Computed values

Task: estimate the HSEsol result for InAlN2 (space group Pna21).
Answer: ΔH_f -0.80 eV atom⁻¹

Q: What does r2SCAN give for scheelite-type yttrium orthoarsenate (space group I41/a)?
A: The ΔH_f is -2.60 eV atom⁻¹.

Q: What does r2SCAN+rVV10 give for Mg2Hg8SeS9 (space group P-4m2)?
A: The ΔH_f is -0.49 eV atom⁻¹.

Task: estimate the r2SCAN+rVV10 result for NiCoCrNbO6 (space group Pna21).
Answer: ΔH_f -2.12 eV atom⁻¹